Computed values

r2SCAN run on LaCo2GeB [I4mm] finished: second-order elastic constant C11 = 233 GPa, second-order elastic constant C12 = 90.4 GPa, second-order elastic constant C13 = 84.0 GPa, second-order elastic constant C33 = 143 GPa, second-order elastic constant C44 = 73.7 GPa, second-order elastic constant C66 = 99.6 GPa
r2SCAN run on Pt8Al2Ge [C2/m] finished: Pt 5d PDOS per atom integrated over occupied states = 9.0, occupied Pt 5d band centre relative to E_F = -3.36 eV, Al 3p PDOS per atom integrated over occupied states = 2.2, occupied Al 3p band centre relative to E_F = -4.70 eV, Ge 4s PDOS per atom integrated over occupied states = 1.4, occupied Ge 4s band centre relative to E_F = -10.31 eV
r2SCAN run on hexagonal HfZrNi₄In₂ [P6̄m2] finished: interband part of Im ε(ω) at a photon energy of 3 eV = 16, interband part of Im ε(ω) at a photon energy of 5 eV = 9.3
r2SCAN run on Mo3S3Br [R-3] finished: Re(ε) at 633 nm = 15, imaginary part of the dielectric function at 633 nm = 12
r2SCAN run on hexagonal ScZrCSe [P6₃mc] finished: occupied Se 4p band centre relative to E_F = -4.28 eV
r2SCAN+U run on monoclinic Ca₂Cr₂O₇ [C2/m] finished: max. atomic-sphere spin moment m_s = 0.80 μ_B
r2SCAN run on cubic Cm₂RuH₆ [Fm3̄m] finished: E_form = -0.51 eV atom⁻¹
r2SCAN run on Zr3SnN2 [P63/mmc] finished: electric field gradient V_zz at Sn = -29.2 ×10²¹ V/m², EFG asymmetry parameter η at the Sn site = 0.00, electric field gradient V_zz at N = -0.35 ×10²¹ V/m², EFG asymmetry parameter η at the N site = 0.00, absolute value of the nuclear quadrupole coupling constant of nitrogen = 0.174 MHz, highest-frequency N NQR line = 0.131 MHz
r2SCAN run on monoclinic Ca₂AgScSe₄ [P2/m] finished: b-axis electron effective mass = 0.36 m_0, effective mass of electrons in the [101] direction = 0.48 m_0, effective mass of electrons in the [101̄] direction = 36 m_0
r2SCAN+rVV10 run on orthorhombic Cs₂MnS₂ [Ibam] finished: mean Bader charge on cesium atoms = 0.77 e, mean Bader charge on manganese atoms = 1.13 e, mean Bader charge on sulfur atoms = -1.34 e
r2SCAN run on rhombohedral Sc₄Au₃Al [R3̄m] finished: NN Sc–Au separation = 2.78 Å, NN Sc–Al separation = 2.96 Å
r2SCAN run on monoclinic Ca₆Ga₂O [P2₁/c] finished: plasma frequency = 2.04 eV, rms band velocity at the Fermi level = 3.26 ×10⁵ m/s, product of electrical resistivity ρ and carrier mean free path λ = 42.3 ×10⁻¹⁶ Ω m², lowest Drude plasma frequency = 2.01 eV, maximum Drude plasma frequency = 2.09 eV, ρλ product along the best axis = 40.7 ×10⁻¹⁶ Ω m²
r2SCAN run on InGeTe3 [R-3] finished: non-SOC r2SCAN band gap = 0.89 eV
r2SCAN run on rhombohedral Rh₄CuAl₃ [R3̄m] finished: volume = 13.0 Å3/atom
r2SCAN+U run on La2NiPtO6 [P21/c] finished: second-order elastic constant C11 = 250 GPa, second-order elastic constant C12 = 150 GPa, second-order elastic constant C13 = 133 GPa, second-order elastic constant C22 = 201 GPa, second-order elastic constant C23 = 117 GPa, second-order elastic constant C33 = 284 GPa
r2SCAN+U run on monoclinic Cs₂PuO₂F₄ [C2/m] finished: electric field gradient V_zz at Cs = -3.04 ×10²¹ V/m², EFG asymmetry parameter η at the Cs site = 0.76, absolute value of the nuclear quadrupole coupling constant of cesium = 0.252 MHz, highest-frequency Cs NQR line = 0.051 MHz, electric field gradient V_zz at O = 4.09 ×10²¹ V/m², EFG asymmetry parameter η at the O site = 0.06